First-principles data

[r²SCAN+rVV10] Rb1 Sb3 Se5 in #62: lowest optical phonon frequency = 16 cm-1, top of the phonon spectrum at Γ with the LO–TO correction applied = 212 cm-1
[r²SCAN] SrPt₆P₂ (strontium platinum phosphide) in #205: lowest optical phonon frequency = 52 cm-1, highest Γ-point phonon frequency without LO–TO splitting = 442 cm-1, ν(Sr) for oscillation in unison with its own images = 121 cm-1
[r²SCAN+rVV10] PrBr₃ (praseodymium bromide) in #176: lowest optical phonon frequency = 78 cm-1, ω_min of the polar optical modes = 119 cm-1, Reststrahlen band width (Re ε < 0) within 30–330 cm⁻¹ = 42 cm-1
[r²SCAN+rVV10] K1 N1 O2 W1 in #26: lowest optical phonon frequency = 76 cm-1, top of the phonon spectrum at Γ with the LO–TO correction applied = 1103 cm-1, total width of the hyperbolic bands = 554 cm-1, ω_min of the polar optical modes = 164 cm-1